Calculated properties

formula, symmetry, case, theory, remark, result
Sn2SiGe3, "Cmc21, No. 36", -, PBE0, doubtful: it includes the strain energy of another functional's geometry, energy of mixing from SiGe and SnGe in the P63mc structure 15.95 meV/atom
BaZn2As2(010) surface, "Pnma, No. 62", 4.2-Å-thick slab, revPBE+D3(BJ), -, ionization potential 3.67 eV
HfZrS4, "P21/m, No. 11", "In-for-Zr substitution, 1 out of 4", DFT (PBEsol), -, lattice constant a 6.548 Å; lattice constant b 3.756 Å; lattice constant c 10.06 Å; mean distance from the doped site to its 7 nearest neighbours 2.662 Å; change in volume per atom 1.138 %
Ni3Ga2Sb2(110) surface, "C2/m, No. 12", 7.3-Å-thick slab, DFT (LDA), -, work function 4.62 eV
KPt2Se3, "R-3m, No. 166", "Ir-for-Pt substitution (6-fold site), 1 out of 8", DFT (PBE), doubtful, net spin moment of the cell 0.980 μB; largest spin moment on one atom 0.298 μB
MoVSTe3, "P3m1, No. 156", "neutral antisite Mo on the vanadium sublattice, calculated in a cell of 24 atoms", PBE+D3(BJ), -, mean outward shift of the defect site's first shell of neighbours 0.039 Å; largest shift of a host atom 0.039 Å
FeMoSi2(001) surface, "P21, No. 4", 9.4-Å-thick slab, DFT (PBE), -, net moment 0.42 μB per atom
TiTaCN, "R3m, No. 160", -, DFT (PBEsol), -, energy of formation -1.22 eV per atom
InGaTe5(100) surface, "I-4, No. 82", 15.9-Å-thick slab, DFT (PBE), -, electron affinity 3.94 eV
WMoO6, "P4mm, No. 99", "Ta-for-W substitution, 1 out of 4", r2SCAN+rVV10, -, calculated widest gap near the Fermi level 0.754 eV; calculated gap between filled and empty levels 0.000 eV
Li6O2ClBr, P4/mmm, "neutral O vacancy, 30-atom cell, from the pure elements", MACE-MPA-0 (machine-learned potential), -, defect formation energy 6.19 eV
AlCu(10-10) surface, "R-3m, No. 166", 4.0-Å-thick slab, PET-OMat-S (machine-learned potential), -, surface energy 1.15 J/m²
La3Sn4, "P21/m, No. 11", -, DFT (PBE), -, density of states within about 0.4 eV of the Fermi level 0.525 states/eV per atom
Ti2CSn MAX phase, -, "neutral antisite Ti on the Sn sublattice, 32 atoms per supercell, pure elements as reference", DFT (LDA), doubtful: it includes the strain energy of another functional's geometry, defect formation energy 1.49 eV
OsRuAs4, "P2/m, No. 10", -, hybrid DFT (HSE06), -, calculated band gap 1.20 eV
Hg2SSe(11-20) surface, "P3m1, No. 156", 6.5-Å-thick slab, HSEsol, -, ionization potential 6.35 eV
CoNiGeSi3(11-20) surface, "R3m, No. 160", 7.7-Å-thick slab, r2SCAN+SOC, -, work function 4.99 eV
InGaZnO4, "R3m, No. 160", -, PET-MAD-S 1.6 (machine-learned potential), -, volume 11.6 Å³ per atom
Ag3VO4, C2/c, -, DFT (r2SCAN), doubtful: it includes the strain energy of another functional's geometry, energy of formation -1.23 eV per atom
SnSi5N8, "Pm, No. 6", -, PET-OMat-S (machine-learned potential), -, energy of formation -0.83 eV per atom
hexagonal CdSe(10-10) surface, -, 15.2-Å-thick slab, DFT (PBEsol), doubtful: it includes the strain energy of another functional's geometry, surface energy 0.31 J/m²
gamma-TiCu(100) surface, -, 9.4-Å-thick slab, DFT (r2SCAN), -, density of states within about 0.2 eV of the Fermi level 0.799 states/eV per atom
BiSb3Se4Te2, "Pm, No. 6", -, r2SCAN+D3(BJ), -, lattice constant a 7.199 Å; lattice constant b 4.134 Å; lattice constant c 10.18 Å; density 6.456 g/cm³; mean distance to the nearest neighbour 2.818 Å; β of the conventional cell 103.5 °
HfWO4, Cmmm, -, PET-OMat-S (machine-learned potential), doubtful: it relaxed to a cell whose proportions differ from the given one's by over 8%; without LO-TO splitting, top optical phonon 738 cm⁻¹